Computed values

free-standing ZrO2 slab (parent phase: polar orthorhombic Pca21, orientation: (010), cation layers: 5), polar axis c, bare / r2SCAN+rVV10 (remark: not checked against measurements; it may have no barrier to the lower form; only metastable; the k-mesh can miss a band edge) / bulk-referenced EA on the higher-vacuum-level side of the slab 3.30 eV / electron affinity E_vac − EC (bulk EC, lower of the two faces' vacuum levels) 3.24 eV
free-standing HfO2 slab (parent phase: non-polar orthorhombic Pbcn, orientation: (111), cation layers: 5), indexed on a 4.9 × 5.7 × 5.2 Å cell, with 2 H2O taken up on each face per 48 Å² cell / one-shot HSE06 on r2SCAN+rVV10 orbitals and geometries (remark: not checked against measurements; sensitive to the arrangement of H; the k-mesh can miss a band edge) / EA (bulk band edge, mean of both faces) 1.90 eV